compound; symmetry; system; experimental value; method; result
monoclinic ordered GeS0.5Te0.5; Pm, #6; -; -; hybrid DFT (HSE06); "photon energy at which the absorption coefficient reaches 10 μm⁻¹ 1.093 eV; reflectivity at 589 nm 40.56 %; optical extinction coefficient at a wavelength of 589 nm 1.163; real refractive index (193 nm) 1.265; optical extinction coefficient at a wavelength of 193 nm 2.397"
cubic perovskite SrSiO3; -; -; SrSiO3 (amorphous): refractive index = 1.633 (at 589 nm); SCAN; "photon energy at which the absorption coefficient reaches 10 μm⁻¹ 7.456 eV; reflectivity at 589 nm 10.06 %; real refractive index (589 nm) 1.929; optical extinction coefficient at a wavelength of 589 nm 0.000; real refractive index (193 nm) 2.154; optical extinction coefficient at a wavelength of 193 nm 0.105"
Rb2Sn2AsBi; P3m1; -; -; hybrid DFT (HSE06); "photon energy at which the absorption coefficient reaches 10 μm⁻¹ 1.748 eV; reflectivity at 589 nm 34.59 %; real refractive index (589 nm) 3.619; optical extinction coefficient at a wavelength of 589 nm 0.892; real refractive index (193 nm) 0.750; optical extinction coefficient at a wavelength of 193 nm 1.755"
monoclinic ordered Sc0.5Al0.25Ga0.25N; Pm, #6; (3,3) superlattice; -; DFT (PBEsol); "photon energy at which the absorption coefficient reaches 10 μm⁻¹ 3.708 eV; reflectivity at 589 nm 21.32 %; real refractive index (589 nm) 2.716; optical extinction coefficient at a wavelength of 589 nm 0.000; real refractive index (193 nm) 2.220; optical extinction coefficient at a wavelength of 193 nm 1.929"
monoclinic CuHg2BSe2S2; C2, #5; (1,1) superlattice; -; DFT (r2SCAN); "photon energy at which the absorption coefficient reaches 10 μm⁻¹ 1.639 eV; reflectivity at 589 nm 36.36 %; real refractive index (589 nm) 3.588; optical extinction coefficient at a wavelength of 589 nm 1.226; real refractive index (193 nm) 1.979; optical extinction coefficient at a wavelength of 193 nm 1.658"
delafossite CuScO2; R-3m, #166; -; -; DFT (r2SCAN); "photon energy at which the absorption coefficient reaches 10 μm⁻¹ 2.688 eV; reflectivity at 589 nm 19.69 %; real refractive index (589 nm) 2.595; optical extinction coefficient at a wavelength of 589 nm 0.000; real refractive index (193 nm) 2.438; optical extinction coefficient at a wavelength of 193 nm 1.036"
orthorhombic CuBSeS; I212121, #24; (1,1) superlattice; -; DFT (PBEsol); "photon energy at which the absorption coefficient reaches 10 μm⁻¹ 2.658 eV; reflectivity at 589 nm 32.46 %; real refractive index (589 nm) 3.647; optical extinction coefficient at a wavelength of 589 nm 0.063; real refractive index (193 nm) 2.700; optical extinction coefficient at a wavelength of 193 nm 1.879"
trigonal Rb2Pb2AsBi; P3m1, #156; -; -; AM05; "photon energy at which the absorption coefficient reaches 10 μm⁻¹ 1.042 eV; reflectivity at 589 nm 39.19 %; real refractive index (589 nm) 3.510; optical extinction coefficient at a wavelength of 589 nm 1.659; real refractive index (193 nm) 0.778; optical extinction coefficient at a wavelength of 193 nm 1.425"
trigonal InAl2NP2; P3m1, #156; -; -; HSE12s; "photon energy at which the absorption coefficient reaches 10 μm⁻¹ 3.207 eV; reflectivity at 589 nm 23.61 %; real refractive index (589 nm) 2.880; optical extinction coefficient at a wavelength of 589 nm 0.159; real refractive index (193 nm) 2.429; optical extinction coefficient at a wavelength of 193 nm 2.569"
B2AsP; P-4m2; 4 + 4 superlattice; -; DFT (r2SCAN); "photon energy at which the absorption coefficient reaches 10 μm⁻¹ 3.625 eV; reflectivity at 589 nm 27.36 %; real refractive index (589 nm) 3.193; optical extinction coefficient at a wavelength of 589 nm 0.002; real refractive index (193 nm) 3.320; optical extinction coefficient at a wavelength of 193 nm 4.332"
rhombohedral RbCN; R3m, #160; -; -; DFT (r2SCAN); "photon energy at which the absorption coefficient reaches 10 μm⁻¹ 6.437 eV; reflectivity at 589 nm 5.488 %; real refractive index (589 nm) 1.612; optical extinction coefficient at a wavelength of 589 nm 0.000; real refractive index (193 nm) 2.172; optical extinction coefficient at a wavelength of 193 nm 0.126"
Mg3ZnS4; P-43m; -; -; GW (G0W0 from PBEsol); "photon energy at which the absorption coefficient reaches 10 μm⁻¹ 5.237 eV; reflectivity at 589 nm 12.15 %; real refractive index (589 nm) 2.070; optical extinction coefficient at a wavelength of 589 nm 0.000; real refractive index (193 nm) 3.006; optical extinction coefficient at a wavelength of 193 nm 0.740"
tetragonal RbCuC2; P42/mmc, #131; -; -; hybrid DFT (HSE06); "photon energy at which the absorption coefficient reaches 10 μm⁻¹ 3.622 eV; reflectivity at 589 nm 8.456 %; real refractive index (589 nm) 1.820; optical extinction coefficient at a wavelength of 589 nm 0.000; real refractive index (193 nm) 1.360; optical extinction coefficient at a wavelength of 193 nm 0.482"
scheelite-type ZrSiO4; -; -; ZrSiO4 (zircon, I41/amd): refractive index = 1.95 (average value); MGGAC; "photon energy at which the absorption coefficient reaches 10 μm⁻¹ 5.103 eV; reflectivity at 589 nm 11.37 %; real refractive index (589 nm) 2.017; optical extinction coefficient at a wavelength of 589 nm 0.000; real refractive index (193 nm) 2.587; optical extinction coefficient at a wavelength of 193 nm 0.391"
CaMgPN3; Cm; 1 + 1 superlattice; -; RS-DDH; "photon energy at which the absorption coefficient reaches 10 μm⁻¹ 5.743 eV; reflectivity at 589 nm 11.23 %; real refractive index (589 nm) 2.008; optical extinction coefficient at a wavelength of 589 nm 0.000; real refractive index (193 nm) 2.626; optical extinction coefficient at a wavelength of 193 nm 0.372"
rhombohedral BaHgO2; R-3m, #166; -; -; DFT (r2SCAN); "photon energy at which the absorption coefficient reaches 10 μm⁻¹ 3.529 eV; reflectivity at 589 nm 11.69 %; real refractive index (589 nm) 2.039; optical extinction coefficient at a wavelength of 589 nm 0.000; real refractive index (193 nm) 2.102; optical extinction coefficient at a wavelength of 193 nm 1.581"